Within HSE06 on r2SCAN+rVV10 geometries, strontium-doped Hf0.75Zr0.25O2, monoclinic P21/c polymorph, 6.25% cation-site substitution, 3.12% of O sites vacant as compensation (relaxed lattice parameters and positions (zero stress), one Hf23Zr7Sr2O62 SQS, no configurational averaging) (remark: not checked against measurements) is found to have a highest occupied energy level vs. that of the polar Pca2_1 polymorph, aligned on the anions of 0.02 eV and a conduction band minimum relative to that of the polar Pca21 phase (aligned at the anions) of 0.20 eV.

the reaction Ru(C6H6)(chd)* → Ru(chd)* + C6H6* on Al-terminated RuAl(100) precovered with 22.3 Ru per nm² (1.61 nm² cell, chd: 1,3-cyclohexadiene) was studied in RPBE//rev-vdW-DF2 (remark: the saddle has no imaginary mode on a rigid slab; the program warned about an electronic state; the search may have missed a lower arrangement of the layer; an earlier saddle may be higher), where its TS energy vs. gas-phase reactant equals -3.80 eV.

A Ga atom (bonded to 4 O at 1.82 to 1.88 Å) in non-crystalline In–Ga–Zn oxide with [In]:[Ga]:[Zn] = 3:2:1 (pristine structure from quench run 4) was studied in LAK on r2SCAN geometries (remark: such values missed their lab check; a learned potential made the glass), where its ⁷¹Ga QCC (C_Q) equals 10.0 MHz.

Within HSE06, strontium on the hafnium site next to titanium on the hafnium site in hafnium zirconate (HfZrO4) in Pc (polar orthorhombic phase, Hf and Zr in alternate (001) planes, charge -1, spin 1/2, about C1 symmetry, nucleus: O with 1 O at 2.07 Å, 2 Zr at 2.15 to 2.40 Å and 2 Hf at 2.16 to 2.27 Å, 2.07 Å from the atom with the most spin) (remark: this charge is never the stable one) is found to have a principal component of A(¹⁷O) with the smallest absolute value of -19.1 MHz, a principal component of A(¹⁷O) with the second-largest magnitude of -19.5 MHz, a ¹⁷O principal hyperfine coupling constant (largest in magnitude) of -199 MHz and a core-polarization contribution to the ¹⁷O isotropic hyperfine coupling constant of 51.2 MHz.

Within HSE06+D3(BJ)//r2SCAN+rVV10, a cluster of 4 Mn atoms on a MoTe2 monolayer (adsorbed without reacting with the surface) (remark: the same calculation in r2SCAN+rVV10 missed its lab check; rests on an intact structure that is metastable against reacting with the surface) is found to have an E_upright/heaped − E_flat of 0.29 eV.

Palladium on the arsenic site in arsenic(III) selenide (As2Se3) in C2/m (Wyckoff position 4i, 3-fold coordinated by Se, average bond length 2.47 Å) was studied in r2SCAN+rVV10 with HSE06 band edges (remark: a further charge may be stable; this method missed its lab check), where its lowest stable charge state equals -3 e.

The band of the symmetric Al-N stretch of N bonded to two Al and two C (mixed with the motion of the slab's own bonds; one mode per cell) at the reacting site after the step SiMe3* → SiMe2* + Me* (earlier: SiMe3(NMe2) dissociates at its bond to NMe2) on bare Al(111) (1.1 nm² cell) was studied in rev-vdW-DF2 (remark: not checked against measurements; the product may have lower forms), where its absolute IR intensity A per cell (E-field perpendicular to the surface) equals 1.9 km/mol.

Within r2SCAN with half a core hole, an O atom (neighbours Ga at 1.84 Å (which has 5 O), Ga at 1.93 Å (5 O), Ga at 1.94 Å (5 O)) in Ga2O3 (amorphous) (defect-free quenched configuration #5, spectral broadening 1 eV, measured ZnO peak used as the energy calibration standard) (remark: such values missed their lab check; a learned potential made the glass) is found to have an onset energy of the oxygen K-edge NEXAFS spectrum at the 0.25 Mb level of 532.40 eV, a normalized first moment of the O K-edge XAS spectrum over 528–548 eV of 539.75 eV, an O K-edge NEXAFS peak position (1st of 3) of 534.4 eV, an E_peak (O K-edge XAS, 2nd of 3 peaks) of 539.6 eV and a position of the 3rd of 3 oxygen K-edge X-ray absorption peaks of 542.6 eV.